Computed values

Sn2Ge3SeTe4 (R3m, #160), (11-20) plane strained biaxially by -1.6%; rVV10; calculated band-gap energy: 0.37 eV
Mg5CdTeS2Se3 (Pmm2); vdW-DF2; average volume per atom: 22.7 Å³/atom
ScAgCuIn (F-43m, #216), (001) plane strained biaxially by +1%; HSE06 hybrid DFT; near-Fermi-level density of states (DOS, window half-width ≈ 0.2 eV): 0.301 states/eV per atom; mean Fermi speed: 7.272 10⁵ m/s; E(ε) − E(0): 0.866 meV/atom; mean in-plane stress σ∥ (positive = tensile): 0.697 GPa
Pb2SeTe (R-3m, #166), (0001) plane strained biaxially by +1.5%; GFN1-xTB (tight binding); lowest zone-center optical phonon frequency (negative if imaginary): -62.05 cm^-1